Computed values

Formula; Symmetry; Case; Functional; Remark; Result
AlSe (aluminum selenide); P63/mmc; -; rev-vdW-DF2; -; "density of states within about 0.2 eV of the Fermi level 0.334 states/eV per atom; mean Fermi velocity 7.095 10⁵ m/s; energy relative to the R3m structure 289.8 meV/atom"
Sn2La4Ca2ON; I4/mmm; -; WC; -; density of states within about 0.2 eV of the Fermi level 0.630 states/eV per atom
Ta2NbWCu2 intermetallic; Cmmm; -; r2SCAN+SOC; -; density of states within about 0.2 eV of the Fermi level 0.581 states/eV per atom
NbRh3; Pm-3m; -; HISS; -; "density of states within about 0.2 eV of the Fermi level 0.318 states/eV per atom; mean Fermi velocity 7.386 10⁵ m/s"
CaCu2P2; I4/mmm; -; r2SCAN+rVV10; -; density of states within about 0.2 eV of the Fermi level 0.271 states/eV per atom
RuRh2Al3 intermetallic; P4/mmm; -; MS1; -; density of states within about 0.2 eV of the Fermi level 0.248 states/eV per atom
NiSi; Pmmn; +3.38% shear strain between [001] and [010]; r²SCAN; -; "density of states within about 0.2 eV of the Fermi level 0.260 states/eV per atom; mean Fermi velocity 5.983 10⁵ m/s; energy relative to the unstrained cell 5.571 meV/atom; shear stress 4.665 GPa"
CaScS2 (calcium scandium sulfide); R-3m; -; r²SCAN; -; "density of states within about 0.2 eV of the Fermi level 0.423 states/eV per atom; mean Fermi velocity 5.099 10⁵ m/s; Drude plasma energy (mean over directions) 4.321 eV; Drude plasma energy (in the basal plane) 4.669 eV; Drude plasma energy (along c) 3.523 eV; resistivity times mean free path, ρλ (mean over directions) 15.87 10⁻¹⁶ Ω m²"
Nb4Mo; I4/m; +1% biaxial strain in the (001) plane; GGA-PBEsol; -; "density of states within about 0.2 eV of the Fermi level 1.084 states/eV per atom; energy relative to the unstrained cell 2.536 meV/atom; mean in-plane stress, positive in tension 2.698 GPa"
W5Mo intermetallic; P-3m1; -; r²SCAN; -; "density of states within about 0.2 eV of the Fermi level 0.444 states/eV per atom; Drude plasma energy (mean over directions) 7.631 eV; Drude plasma energy (in the basal plane) 7.636 eV; Drude plasma energy (along c) 7.620 eV; resistivity times mean free path, ρλ (mean over directions) 8.314 10⁻¹⁶ Ω m²; resistivity times mean free path, ρλ (in the basal plane) 8.314 10⁻¹⁶ Ω m²"
MoGeO2; R-3m; uniaxial [11-20] strain of -1%; HSE; doubtful; density of states within about 0.2 eV of the Fermi level 0.271 states/eV per atom
Ca4Fe intermetallic; Pm-3m; lattice fixed to that of Ca4Pt; r²SCAN; -; "density of states within about 0.2 eV of the Fermi level 0.646 states/eV per atom; spin polarisation near the Fermi level -13.55 %; largest spin moment on one atom 2.805 μB"
Y2Cu2GeSn; P-6m2; on the lattice of La2Cu2GeSn; r²SCAN; -; density of states within about 0.2 eV of the Fermi level 0.478 states/eV per atom
ZrNbMo4 intermetallic; P-3m1; lattice fixed to that of WNbMo4; r2SCAN+rVV10; -; density of states within about 0.2 eV of the Fermi level 0.602 states/eV per atom
CsC8 (cesium carbide); P6/mmm; -; r2SCAN+rVV10; -; density of states within about 0.2 eV of the Fermi level 0.206 states/eV per atom
NbTaV intermetallic; Imma; -; r²SCAN; -; density of states within about 0.2 eV of the Fermi level 1.258 states/eV per atom
PdAg intermetallic; P-6m2; -; LDA; -; "density of states within about 0.2 eV of the Fermi level 0.459 states/eV per atom; mean Fermi velocity 7.002 10⁵ m/s"
CrRh intermetallic; P4/mmm; -; HSE12; -; "density of states within about 0.2 eV of the Fermi level 0.425 states/eV per atom; mean Fermi velocity 7.856 10⁵ m/s; shear modulus (Hill average) 179.5 GPa; Young's modulus (Hill average) 449.5 GPa; elastic constant C11 658.4 GPa; elastic constant C12 77.45 GPa"
MgAgInSn intermetallic; Cm; -; OFR2; -; "density of states within about 0.2 eV of the Fermi level 0.312 states/eV per atom; mean Fermi velocity 6.680 10⁵ m/s"
InGeTe2; R-3m; uniaxial [1-100] strain of +1%; LDA; -; "density of states within about 0.2 eV of the Fermi level 0.409 states/eV per atom; mean Fermi velocity 7.688 10⁵ m/s; energy relative to the unstrained cell 0.443 meV/atom; uniaxial stress, positive in tension 0.519 GPa"
TaTiGe (tantalum titanium germanide); P-62m; lattice fixed to that of ZrTiGe; HSE; doubtful: the average over energy may be far from the value at the Fermi level itself, and can even change the other way; density of states within about 0.2 eV of the Fermi level 0.481 states/eV per atom
Ta4Au intermetallic; Fmmm; (010) plane strained biaxially by -2%; r2SCAN+SOC; -; density of states within about 0.2 eV of the Fermi level 0.860 states/eV per atom
Y2PtTe (yttrium platinum telluride); R3m; -; r²SCAN; -; "density of states within about 0.2 eV of the Fermi level 0.294 states/eV per atom; mean Fermi velocity 3.551 10⁵ m/s; Drude plasma energy (mean over directions) 2.145 eV; Drude plasma energy (in the basal plane) 2.201 eV; Drude plasma energy (along c) 2.028 eV; resistivity times mean free path, ρλ (mean over directions) 49.61 10⁻¹⁶ Ω m²"
MgGaAl intermetallic; I4mm; -; MS-B86bl; -; "density of states within about 0.2 eV of the Fermi level 0.382 states/eV per atom; mean Fermi velocity 11.70 10⁵ m/s"